First-principles data

1. H outdiffusion at Mo(321) (stepped surface), 10.8 at./nm² of adsorbed H (6 per simulation cell), weakest-bound atom migrating from the deeper (2.15–4.3 Å) to the shallower (≤ 2.15 Å) subsurface region, most stable site in each, others as surface spectators: BEEF-vdW on rescaled rev-vdW-DF2 geometries (remark: not checked against measurements; not the effective barrier, as the route passes a lower minimum that would trap the atom) energy of the saddle point relative to the starting site, without zero-point energy 0.31 eV
2. C1 N1 Ti2 in #141, Sn hopping between interstitial positions, chemically ordered alloy: optB86b-vdW on r2SCAN geometries (remark: not checked against measurements) migration energy in the (001) plane 2.85 eV, 3D migration barrier 3.05 eV, solution energy at the highest saddle point, relative to bulk Sn 15.07 eV
3. monoclinic (P21/c) HfO2 with N on 3.12% of the anion sites and H on 3.12% of the anion sites, Hf32O60N2H2 supercell, zero stress: r2SCAN+rVV10 average Z*_Born(Hf) 5.09 e, average Z*_Born(O) -2.58 e, average Z*_Born(N) -3.19 e, average Z*_Born(H) -0.91 e
4. monoclinic ZrO2 in P21/c, Mn on Zr's site, charge 0, spin 3/2, about C1 symmetry, nucleus: O with 1 Mn at 2.03 Å and 3 Zr at 2.17 to 2.31 Å, 2.03 Å from the atom with the most spin: HSE06 ¹⁷O isotropic hyperfine coupling constant -0.08 MHz, electron–nuclear dipolar coupling constant T for ¹⁷O (A∥ = A_iso + 2T) 2.20 MHz, electric quadrupole interaction constant eQV_zz/h of O-17 -2.83 MHz, quadrupole asymmetry parameter 0.13, net unpaired spin inside the atomic Voronoi polyhedron -0.017 electrons, site-projected net spin of p character (PAW sphere) -0.024 electrons
5. N1 Ti2 in #136, anti-rutile-type structure: RPBE unit-cell edge length a 4.985 Å, cell length c 3.052 Å [observed: a = 4.945, c = 3.034 Å (rutile)]
6. reaction SiH2Cl2* → SiHCl2* + H* on Co/Si-terminated CoSi(100) precovered with 1.9 (EtCp) per nm², periodic surface cell of 1.56 square nanometres: harmonic transition-state theory on r2SCAN+rVV10//rev-vdW-DF2 (remark: the same calculation in rev-vdW-DF2 missed its lab check on clean surfaces' barriers; it may split as it lands; the slab's lower magnetic state isn't used) log10 of the rate constant of the forward reaction in s⁻¹ at 200 °C 10.9, log10 of the rate constant of the forward reaction in s⁻¹ at 300 °C 11.4, log10 of the rate constant of the forward reaction in s⁻¹ at 400 °C 11.7
7. 4H-SiC, Re atom occupying a Si lattice site, 4H polytype, charge 0, spin 1/2, on the hexagonal site of Si, about Cs symmetry, nucleus: Si with 4 C at 1.88 to 1.90 Å, 3.1 Å from the atom with the most spin, mean of 2 alike: PBEsol on HSE06 geometries (remark: a mean over unlike nuclei or directions) net unpaired spin inside the atomic Voronoi polyhedron 0.021 electrons
8. hydroxyl-terminated bixbyite In2O3(111) with 3.4 bridging OH groups per square nanometer, surface In atom (bonded to 5 O, and to O of the adsorbate; 1.3 Å below the adsorbate-free surface's top heavy atom) beside reacted acetylacetone (enol) (split into C5H7O2 (on In) and H (on O)), adsorbed at an areal density of 0.56/nm²: PBEsol ΔSCF on r2SCAN+rVV10 geometries (remark: its calibration, in a metal, may not carry over; other products may be lower) In 3d5/2 binding energy (referenced to the vacuum level of the adsorbate-free surface, calibrated to one measured line) 448.65 eV
9. C1 Zr1 in #225, Rh diffusion by exchange with a vacancy, Zr-site substitutional–vacancy pair, vacancy also on the Zr site: RPBE on r2SCAN geometries (remark: the same calculation in r2SCAN missed its lab check; a lower path may be missing) diffusion activation energy at constant vacancy concentration 3.17 eV
10. hydroxylated hexagonal La2O3(0001), with 10.0 OH per nm², Cl atom (bonded to Mo; accepting an H bond from O) of intact adsorbed MoO2Cl2, coverage 0.83 per nm²: r2SCAN ΔSCF on r2SCAN+rVV10 geometries (remark: not checked against measurements; one of several forms of this termination; the surface is metastable, as it has a lower form; partly dissociated, with a bond stretched by over 18%; a bond of the surface opens) ΔBE_initial(Cl 2p3/2) vs. Cl bonded to Mo in MoO2Cl2(g) -3.28 eV
11. monoclinic HfO2 in #14, interstitial W atom, total spin moment of 1 μB in the -1 charge state and 0 μB in the -2 charge state: HSE06 transition level ε(-1/-2) measured from the VBM 5.11 eV, transition level ε(-1/-2) measured down from the CBM 0.61 eV
12. amorphous gallium-zinc oxide (1:1 Ga:Zn), Zn atom (bonded to 4 O; 3.80 Å from the defect) at interstitial H (charge -1; as H on metal; nearest metals Zn at 1.6 Å, Zn at 1.8 Å, Ga at 3.1 Å, Ga at 3.2 Å and Zn at 3.3 Å): LAK on r2SCAN geometries (remark: such values missed their lab check; a learned potential made the glass; usually not the lowest form at this charge) ⁶⁷Zn NQCC (C_Q) 22.4 MHz
13. F2 Sr1 in #225, C1 fluorite lattice, fully relaxed shear along [11-2] on the (111) plane: PBEsol (remark: the same calculation in r2SCAN missed its lab check; in r2SCAN an instability sets in before the peak) ideal shear strength (first maximum of the true stress) 9.46 GPa
14. AlClI2(ads) → AlI2(ads) + Cl(ads) over Cl-precovered (6.6 per nm²) Al/Co-terminated CoAl(110), periodic surface cell of 0.91 square nanometres: r2SCAN+rVV10//rev-vdW-DF2 (remark: the same calculation in rev-vdW-DF2 missed its lab check on clean surfaces' barriers; the energy of spin polarization is rev-vdW-DF2's; the layer rearranges into a higher form than its reference, and a lower one may exist; the program warned about an electronic state; no saddle was found on the path; the slab's lower magnetic state isn't used) ΔE_max of the proposed path vs. adsorbed reactant 0.62 eV
15. Al1 N1, missing N atom next to a Zn atom occupying an Al lattice site, total spin moment of 1 μB in the -1 charge state and 0 μB in the -2 charge state: HSE06 (remark: such energies were too low in their lab check) vertical optical transition energy for electron ionization at q = -2 0.96 eV, classical (Franck-Condon) emission energy for radiative hole capture at charge -2 4.63 eV
16. HfN in Fm-3m, free-standing 2.93 nm thick (100) film, 13 atomic layers, 300 K, current along [011], by projection on atomic spheres: r2SCAN G_layer/G_total (ballistic, layer 1 from the top, Hf/N) 7.1 %, G_layer/G_total (ballistic, layer 2 from the top, Hf/N) 8.7 %, G_layer/G_total (ballistic, layer 3 from the top, Hf/N) 7.2 %, G_layer/G_total (ballistic, layer 4 from the top, Hf/N) 7.8 %, G_layer/G_total (ballistic, layer 5 from the top, Hf/N) 7.7 %, G_layer/G_total (ballistic, layer 6 from the top, Hf/N) 7.4 %
17. CCCH2CH2CHO adsorbed on Ir(100): rev-vdW-DF2 q_Bader(ads) -0.89 e, ΔWF on adsorption, 1.19 nm² per adsorbate -0.79 eV, maximum harmonic vibrational wavenumber of the adsorbate 2994 cm⁻¹
18. bare tetragonal SrTiO3(001), TiO2-ended, ordered monolayer of the amine C10H6F17N (R-NH2 → RNH2*, R = 1H,1H,2H,2H-perfluorodecyl), 2.2 molecules per nm², 2 per cell: BEEF-vdW on rev-vdW-DF2 geometries (remark: not checked against measurements) ΔE_rxn per molecule (vs uncoated surface + gas, negative if favourable) -1.79 eV
19. rhombohedral LaAlO3, Ge atom occupying an Al lattice site: HSE06 (remark: a lower state may be missing; a charge may not be stable; a further charge may be stable; this method missed its lab check) most positive stable charge 1 e, lowest stable defect charge state -1 e
20. the reaction Ta(CH3)3Cl2* → Ta(CH2)(CH3)2Cl2* + H* on Al-terminated Al3Ta(110) precovered with 17.2 H per nm², 1.4 nm² cell: optB88-vdW//rev-vdW-DF2 (remark: the same calculation in rev-vdW-DF2 missed its lab check on clean surfaces' barriers; the surface itself rearranges; the layer rearranges into a higher form than its reference, and a lower one may exist; the search may have missed a lower arrangement of the layer; may include a further rebuilding of the surface; a lower path may have been missed) activation energy from the adsorbed reactant 1.46 eV, energy of the activated complex relative to the reactant in the gas phase 0.69 eV
21. O1 Zn1, Zn self-interstitial next to a N atom occupying an O lattice site, charge +1, C1 symmetry, local vibrational mode: the 3rd highest of 3 found about its light atoms, mostly of atoms other than the defect's N, in a phonon gap: PBEsol at r2SCAN's lattice (remark: its lab check passed, but had no case like this) ω_harm 277 cm⁻¹
22. corundum (Al2O3), missing O atom next to a La atom occupying an Al lattice site, charge +1, spin 1/2, about C1 symmetry, nucleus: Al with 5 O at 1.74 to 1.98 Å, 3.86 Å from the atom with the most spin: DD-PBE0 on HSE06 geometries (remark: the isotropic part lacks core polarization) isotropic component of the aluminum-27 hyperfine interaction 22.8 MHz, ²⁷Al anisotropic hyperfine constant b (A∥ = a + 2b) 3.87 MHz
23. gaseous Fe(tBu-dad)2, from the crystal with space group Pnma, 4 formula units per primitive cell: r2SCAN on an unrelaxed geometry taken from a crystal energy difference E(S = 2) minus E(S = 1) 49 kJ mol⁻¹, energy difference E(S = 0) minus E(S = 1) 170 kJ mol⁻¹
24. layered hexagonal Zn0.67Mg0.33O with Al donors on 12.5% of the cation sublattice and compensating metal-site vacancies on 6.25% of it, flat layers imposed, fully relaxed Zn23Mg16Al6O48 supercell, one special quasi-random structure: PBEsol (remark: not checked against measurements) cell parameter a 3.423 Å, cell length c 4.275 Å
25. a-In–Ga–Zn–O with cation ratio In:Ga:Zn = 5:1:3, Zn atom (bonded to 4 O; 3.77 Å from the defect) at interstitial H (charge -1; as H on metal; nearest metals In at 2.0 Å, In at 2.0 Å, Zn at 2.6 Å, Zn at 3.0 Å and Ga at 3.2 Å): HSE06 on r2SCAN geometries (remark: such values missed their lab check; a learned potential made the glass; usually not the lowest form at this charge) ⁶⁷Zn NQCC (C_Q) -15.5 MHz
26. planar-constrained hexagonal h-AlN with 33.3% of the cations replaced by Y, epitaxially strained to the (0001) plane of the wurtzite phase at +2% biaxial strain, single Al32Y16N48 SQS: PBEsol (remark: the same calculation in HSE06 missed its lab check) calculated band gap E_g (counting any defect levels) 1.36 eV
27. Se1 Zn1, interstitial H atom next to a Li atom occupying a Zn lattice site, charge 0, atom: Se with 1 H at 1.47 Å and 3 Zn at 2.52 Å, 1.5 Å from the defect: r2SCAN ΔSCF (remark: such values missed their lab check, which had only other elements) E_B(Se 3d) − E_B(Se 3d, perfect crystal) 1.10 eV, initial-state term of ΔE_B(Se 3d) (defective minus perfect crystal) 0.85 eV, ΔE_B(Se 3d) due to final-state effects (vs. the pristine host) 0.25 eV
28. rutile GeO2 in P42/mnm, Fe on Ge's site, charge 0, spin 1, about D2h symmetry, nucleus: O with 3 Ge at 1.87 to 1.93 Å, 4.31 Å from the atom with the most spin, mean of 2 alike: r2SCAN on HSE06 geometries (remark: in a test radical the isotropic part was over 25% off the all-electron value) ¹⁷O isotropic hyperfine coupling constant 0.33 MHz, electron–nuclear dipolar coupling constant T for ¹⁷O (A∥ = A_iso + 2T) 0.21 MHz
29. Pt in Fm-3m, in tension along [100], other stresses relaxed: RPBE (remark: not checked against measurements; sensitive to the electronic smearing; in r2SCAN an instability sets in before the peak) ε_eng at peak tensile stress 30 %
30. a-In–Ga–Zn–O with cation ratio In:Ga:Zn = 2:1:2, O atom (bonded to 1 In, 1 Ga and 2 Zn; to 1 Ga and 2 Zn without the defect; 2.81 Å from the defect) at interstitial H (charge -1; as H on metal; nearest metals Zn at 1.6 Å, Ga at 2.9 Å, In at 3.0 Å, Zn at 3.0 Å and In at 3.5 Å): LAK on r2SCAN geometries (remark: such values missed their lab check; a learned potential made the glass; usually not the lowest form at this charge) ¹⁷O quadrupole coupling constant (C_Q) -2.41 MHz
31. sinoite (Si2N2O), B atom occupying a Si lattice site next to an Al atom occupying a Si lattice site, charge 0, spin 1, about C1 symmetry, nucleus: Si with 1 O at 1.62 Å and 3 N at 1.70 to 1.77 Å, 1.77 Å from the atom with the most spin: HSE06 (remark: the isotropic part lacks core polarization) weakest principal silicon-29 hyperfine coupling 14.4 MHz, ²⁹Si hyperfine parameter A_2 (principal values ordered by magnitude) 14.5 MHz, largest-magnitude principal value of the ²⁹Si hyperfine tensor 14.8 MHz
32. As1 Ga1, Ga-on-As antisite defect next to a Ga-on-As antisite defect, charge -1, spin 1/2, about C1 symmetry, nucleus: Ga with 4 As at 2.44 to 2.46 Å, 6.13 Å from the atom with the most spin: HSE06 (remark: sensitive to the k-mesh) net unpaired spin inside the atomic Voronoi polyhedron 0.028 electrons, net s-electron spin within the atom's projector augmented-wave sphere 0.004 electrons, site-projected net spin of p character (PAW sphere) 0.022 electrons, d contribution to the site's PAW-sphere spin magnetisation 0.004 electrons